crystal; space group; theory; V/N [Å^3/atom]
BiScO4; Pca21; r2SCAN+rVV10; 13.3
AlNiRh2; Fm-3m, No. 225; r2SCAN meta-GGA; 12.9
NdBa2N2; Immm, No. 71; r2SCAN+rVV10; 25.3
Sn5InPt3; C2/m, No. 12; r2SCAN meta-GGA; 21.8
Au2Cu6Pd4Y; Immm, No. 71; r2SCAN meta-GGA; 14.6
TiGe23N32; P-43m; r2SCANh; 9.8
Fe2Co4SiAs; P4/mmm; r2SCAN meta-GGA; 11.5
TiV2O4; Cmmm; r2SCAN meta-GGA; 10.7
Ge2S3; R-3; optB86b-vdW; 24.4
MnLi17N6; Pmm2, No. 25; r2SCAN meta-GGA; 11.2
Zn2Al2S5; P21; r2SCAN meta-GGA; 20.8
Ta2CN; I4_1/amd, No. 141; r2SCAN meta-GGA; 10.9
BiAsTe3; C2/m, No. 12; r2SCAN+U+rVV10; 32.0
AcFeGe2O7; P3121; r2SCAN+U; 14.3
Al7CuZr4; R-3m, No. 166; r2SCAN meta-GGA; 17.2
H4OCdCl2BrF; C2/m, No. 12; r2SCAN+rVV10; 15.9